Computed values

- partially Br-substituted Si(100)-(2×1):H (one H per dimer atom, 1.7 H nm⁻² exchanged for Br), reaction H(surface) + HBr(g) → Br(surface) + H2(g), cell area 1.18 nm²: rev-vdW-DF2//r2SCAN+rVV10 (remark: r2SCAN+rVV10 missed its lab check on metals) integral reaction energy at this coverage, averaged from zero coverage -0.92 eV, average reaction energy from 0.8 per nm² to this coverage -0.92 eV